{"compound": "tetragonal BaRuAs", "space_group": "P4/nmm", "method": "DFT-PBEsol", "atomic volume [Å3/atom]": 28}
{"compound": "cubic NbFe4Au", "space_group": "F-43m", "method": "DFT-PBEsol", "B_0 [GPa]": 232}
{"compound": "tetragonal Ti4RhAg", "space_group": "P4/mmm", "method": "r2SCAN+SOC", "heat of formation [eV atom⁻¹]": -0.4}
{"compound": "tetragonal ZrVGe", "space_group": "P4/nmm", "method": "OFR2", "heat of formation [eV atom⁻¹]": -0.7}
{"compound": "orthorhombic In2SnTeO8", "space_group": "Cmmm", "system": "at 4 GPa", "method": "DFT-HSE06", "cell parameter a [angstrom]": 6.600, "cell length b [angstrom]": 6.884, "unit cell dimension c [angstrom]": 6.374, "theoretical density [g/cm3]": 6.927, "mean NN distance [angstrom]": 1.955, "shortest Sn–neighbor distance in the first coordination shell [angstrom]": 1.960}
{"compound": "LaCuGe2Si", "space_group": "I4mm", "method": "MACE-MPA-0 (machine-learned potential)", "heat of formation [eV atom⁻¹]": -0.4}
{"compound": "orthorhombic VClBr3", "space_group": "Pmn21", "system": "at 4 GPa", "method": "rVV10", "lowest zone-centre optic mode frequency (negative when imaginary) [1/cm]": 43.84}
{"compound": "trigonal BaGaAs", "space_group": "P3m1", "system": "with the lattice vectors of BaGaSb", "method": "DFT-PBEsol", "lowest zone-centre optic mode frequency (negative when imaginary) [1/cm]": 87.37}
{"compound": "orthorhombic Ag3PS4", "space_group": "Pmn21", "system": "+1.5% equibiaxial strain in (001), other strain components zero", "method": "DFT-r2SCAN", "lowest zone-centre optic mode frequency (negative when imaginary) [1/cm]": 23.94}
{"compound": "alpha-GeTe", "space_group": "R3m", "system": "-2.4% biaxial strain in the (10-10) plane", "method": "DFT-r2SCAN", "calculated minimum direct band gap [eV]": 0.809}
{"compound": "trigonal TiAs2O6Cl2", "space_group": "P-3", "method": "r2SCAN+D3(BJ)", "C33 [GPa]": 13.98, "C44 [GPa]": 6.21, "VRH Poisson's ratio": 0.125}
{"compound": "tetragonal TiPtO4", "space_group": "I41md", "method": "SG4", "reciprocal of the direction-averaged inverse hole effective mass [m_0]": 1.391}